Calculated properties

Q: What does r2SCAN+rVV10 give for tetragonal Ba₂AmS₆ (space group P4₂/nmc, No. 137)?
A: The energy above the ground-state hull is 23 meV/atom, the cohesive energy of the solid is 4.53 eV per atom, the density ρ is 5.08 g/cm^3 and the E_form (SOC) is -1.713 eV per atom.

Task: estimate the r²SCAN result for rhombohedral Pd₃PtIn₄ (space group R-3m, No. 166).
Answer: heat of formation -0.55 eV per atom

Q: What does r²SCAN give for rhombohedral K₃B₆O₁₀Br (space group R3m, No. 160)?
A: The mean Bader basin volume V_Bader of K is 19.6 Å3, the mean Bader basin volume V_Bader of B is 1.4 Å3, the mean Bader basin volume V_Bader of O is 15.0 Å3 and the mean Bader basin volume V_Bader of Br is 43.9 Å3.

Q: What does HSE06 give for trigonal YSiBr (space group P-3m1, No. 164)?
A: The calculated bandgap is 0.00 eV.

Task: estimate the r²SCAN result for hexagonal CaMnOS (space group P6₃mc, No. 186).
Answer: average net Bader charge per Ca atom 1.56 e, average net Bader charge per Mn atom 1.23 e, average net Bader charge per O atom -1.44 e and average net Bader charge per S atom -1.35 e

Q: What does r²SCAN give for La2WCrC3 (space group Cm)?
A: The elastic stiffness constant C11 is 218 GPa, the elastic stiffness constant C12 is 90.4 GPa, the elastic stiffness constant C13 is 77.2 GPa, the elastic stiffness constant C22 is 185 GPa, the elastic stiffness constant C23 is 36.1 GPa and the elastic stiffness constant C33 is 248 GPa.

Q: What does r2SCAN shifted to the HSE06 gap give for monoclinic SrZn(SeO₃)₂ (space group P2₁/c, No. 14)?
A: The long-wavelength refractive index is 1.77, the electronic dielectric constant is 3.14, the index of refraction n for 589 nm light is 1.80, the optical anisotropy Δn in the long-wavelength limit is 0.006, the double refraction for 589 nm light is 0.006 and the Abbe number Vd is 41.

Task: estimate the r2SCAN+U result for Rb4CuGe2O7 (space group P-1).
Answer: number of electrons in occupied 4p states per Ge atom 1.0, centre of gravity of the occupied Ge 4p states with respect to the top of the valence band -3.95 eV, number of electrons in occupied 2p states per O atom 5.1 and centre of gravity of the occupied O 2p states with respect to the top of the valence band -2.27 eV

Task: estimate the r²SCAN result for tetragonal Tm₅Ir₄Si₁₀ (space group P4/mbm, No. 127).
Answer: Tm 5d contribution to N(EF) in states per eV per Tm atom 0.45, Ir 5d contribution to N(EF) in states per eV per Ir atom 0.32 and Si 3p contribution to N(EF) in states per eV per Si atom 0.23

Task: estimate the r²SCAN result for orthorhombic Ca₂MnP₂ (space group Ibam, No. 72).
Answer: b-axis hole mass mh,b 0.81 m_e, hole effective mass along a 2.9 m_e and c-axis hole mass mh,c 3.8 m_e

Task: estimate the r²SCAN result for cubic perovskite BaGeO3 (space group Pm-3m).
Answer: minimum germanium–oxygen bond distance d_min 1.96 Å and minimum barium–oxygen bond distance d_min 2.77 Å

Task: estimate the r²SCAN result for orthorhombic CsNaHfO₃ (space group Cmcm, No. 63).
Answer: ΔE(VB1–VB2) 0.05 eV

Q: What does r2SCAN+rVV10 give for tetragonal ThAsTe (space group P4/nmm, No. 129)?
A: The compression modulus is 82 GPa.

Task: estimate the r²SCAN result for orthorhombic HfPd₆Al₅ (space group Immm, No. 71).
Answer: interband imaginary permittivity ε″ at 3 eV 8.3 and interband imaginary permittivity ε″ at 5 eV 7.7

Q: What does r2SCAN+U+rVV10 give for trigonal NaBaCrCl₆ (space group P312, No. 149)?
A: The θCW is -1.5 K.

Q: What does r2SCAN+U+rVV10 give for hexagonal Rb₃V₂Cl₉ (space group P6₃/mmc, No. 194)?
A: The fully spin-polarised energy range at the top of the valence band is 1.07 eV and the energy of the other spin channel's band edge above the conduction band minimum is 1.08 eV.